Calculated properties

[GGA-PBE] Al7InN8 (space group P3m1): energy relative to the composition-weighted average of InN and AlN in their P63mc forms = 37.55 meV/atom